First-principles data

polar o-phase (Pca21) Hf0.5Zr0.5O2 (011) film with 8 layers of metal ions and vacuum on both sides, polar axis along c, alternating Hf and Zr planes, 1 OH⁻ adsorbed on the positive surface and 1 H⁺ on the negative surface per 37 Å² cell / PBEsol on r2SCAN+rVV10 geometries (remark: not checked against measurements) / surface energy (mean of both faces, relative to the crystal and free H2O at 0 K) 1.09 J/m² / energy above the monoclinic bulk (space group P21/c), with H2O referenced to the free molecule at 0 K 373.5 meV per cation / energy of the uncleaved crystal above the bulk monoclinic phase (space group P21/c) 55.2 meV per cation
unsupported 5-cation-layer HfO2 (-111) slab cleaved from the monoclinic P21/c phase, zero adsorbate coverage / PBEsol on r2SCAN+rVV10 geometries (remark: not checked against measurements) / surface energy (mean of both faces) 1.18 J/m² / energy difference E − E_m (m: bulk monoclinic P21/c phase) 320.4 meV per cation / magnitude of the vacuum-level offset between the two faces 0.00 eV
vacuum-separated ZrO2 (100) slab containing 6 cation planes and constructed from the antipolar orthorhombic structure (space group Pbca), 10.1 × 5.3 × 5.1 Å cell setting, -3% equibiaxial strain, adsorbate-free / PBEsol on r2SCAN+rVV10 geometries (remark: not checked against measurements) / surface energy (mean of both faces, relative to the equally strained crystal) 1.85 J/m² / total energy referenced to the zero-strain bulk monoclinic phase (space group P21/c) 589.8 meV per cation / E_rel of the parent bulk at equal strain (ref. unstrained bulk m-phase, P21/c) 104.7 meV per cation / magnitude of the vacuum-level offset between the two faces 0.00 eV